Computed values

* As2Te3 [#14], temperature: 300, bands: hse06, carriers: holes, doping: 19: strained cells' levels (r²SCAN, without spin-orbit coupling) deformation potential E_def of the valence band 1.7 eV
* ordered LiTa0.5Nb0.5RhIn [#115]: HSEsol formation energy -0.52 eV/atom
* SnTa2MoTeSe2S3 [#2]: hybrid DFT (HSE06) calculated VBM–CBM gap 0.72 eV
* GaGe6As [#121]: DFT (r2SCAN) calculated VBM–CBM gap 0.25 eV
* AlWOF5 [#87]: r²SCAN+U formation energy -3.11 eV/atom
* YThO2N [#73]: DFT (r2SCAN) magnetic moment 0.00 μ_B/atom
* Cs4VSe4 [P-421c], (110) surface: DFT (r2SCAN) (remark: may be polar) γ_surf 0.22 J m-2
* CsSi8H [#11]: hybrid DFT (HSE06) calculated smallest valence-to-conduction band separation at the same k-point 1.61 eV
* LaBi2 [C2/m]: DFT (PBEsol) logarithmic average phonon frequency ω_log with spin-orbit coupling 8.0 meV, intrinsic London penetration depth including spin-orbit interaction 61 nm, intrinsic coherence length ξ_0 (SOC included) 4412 nm, electron–phonon coupling constant times mean square phonon energy, including spin–orbit coupling 35 meV²
* Cs3(P2O2F10)(PF6) [P-1]: r²SCAN+rVV10 volume 15.1 Å³/atom
* BiZrO4 [#2]: DFT (r2SCAN) formation energy -2.38 eV/atom
* Mg2Ni9Ge7 [#164]: DFT (PBEsol) formation energy -0.34 eV/atom
* NiSnO3 [R-3]: r²SCAN+rVV10 formation energy -1.59 eV/atom
* GdFeO3 [#185]: HSE06, on the structure from r²SCAN+U ion-clamped dielectric constant 4.59
* ordered W0.5Mo0.5O2 [#65], temperature: 300: r²SCAN+U (remark: without scattering by spins) lattice thermal conductivity along the most conductive direction at 300 K (BTE, r2SCAN+U) 66.56 W/mK, orientation-averaged κ_ph at 300 K with all elements monoisotopic (Boltzmann transport, r2SCAN with a Hubbard U correction) 41.22 W/mK, r2SCAN+U phonon thermal conductivity in the a direction at 300 K from Boltzmann transport theory 25.76 W/mK, lattice contribution to the thermal conductivity along b at 300 K (Peierls–Boltzmann equation, r2SCAN with a Hubbard U correction) 27.48 W/mK, κ_L along c at 300 K (r2SCAN+U, phonon BTE) 66.56 W/mK
* Mg2VO3 [#164], temperature: 300: Boltzmann equation in r²SCAN+U (remark: without scattering by spins) average κ_lat (r2SCAN+U, 300 K) 29.5 W/mK, lattice thermal conductivity along the least conductive direction at 300 K (BTE, r2SCAN+U) 24.67 W/mK, ratio of κ_ph along the most conductive direction to that along the least conductive (300 K, Boltzmann equation, r²SCAN+U) 1.30